Calculated properties

Calculations on the N$_\text{C}$ defect (site 2 of 4) in NbSi$_3$C$_4$ (P3m1) (1 in 16) with r2SCAN yield a density of states within about 0.4 eV of the Fermi level of 0.204 states/eV per atom.
With LDA (VWN), we obtain for the Sb$_\text{Sn}$ defect (site 2 of 2) in Sn$_4$Bi$_2$Se$_7$ (C2/m) (25% Sb) (remark: doubtful) a density of states within about 0.4 eV of the Fermi level of 0.253 states/eV per atom.
With PBEsol, we obtain for Ti substituting for Zr in rock-salt ZrN (Fm-3m) (1 in 16) a density of states within about 0.4 eV of the Fermi level of 0.321 states/eV per atom.
Calculations on the Sn$_\text{Al}$ defect in CoNi$_3$Al$_4$ (Im-3m) (1 in 16) with optB88-vdW yield a density of states within about 0.4 eV of the Fermi level of 0.556 states/eV per atom, a net spin moment of the cell of 0.042 μB and a largest spin moment on one atom of 0.009 μB.
Calculations on the Al$_\text{Si}$ defect in orthorhombic dinickel silicide (12.5% Al) with PBE yield a density of states within about 0.4 eV of the Fermi level of 0.431 states/eV per atom.
Calculations on the Hf$_\text{Na}$ defect in NaAlGe (P4/nmm) (25% Hf) with revPBE yield a density of states within about 0.4 eV of the Fermi level of 0.441 states/eV per atom.
With PBEsol, we obtain for Fe$_5$Co$_3$ (Im-3m) (remark: doubtful) a density of states within about 0.4 eV of the Fermi level of 0.611 states/eV per atom.
Calculations on the neutral Vac$_\text{Si}$ defect (site 2 of 2) in dipalladium silicide (P31m) (27-atom cell) with PBEsol yield a density of states within about 0.4 eV of the Fermi level of 0.348 states/eV per atom.